formula  method  stretched C–C distance of the dissociating bond in the transition state [angstrom]  ν‡ (magnitude of the imaginary frequency, fixed slab) [cm^-1]  Q_ads^TS (Bader, net) [e]  ZPE difference between transition state and initial state [eV]
ring cleavage of surface-bound cyclo[CCCH(O)CHCHCH] to give the open-chain species CCHCHCHCH(C)O* on Ru(10-15)  rev-vdW-DF2  2.00  335  -1.48  -0.06